La4C5Cl2 (C2/m), r2SCAN structure, axes b < c < a; HSE06; product of bulk resistivity and electron mean free path ρ_0λ (constant λ, conductivity averaged over directions) 30.4 ×10⁻¹⁶ Ω m²
Li2PdIn (F-43m); LAK (remark: not checked against measurements); ρ₀λ product (constant mean free path approximation) 8.94 ×10⁻¹⁶ Ω m²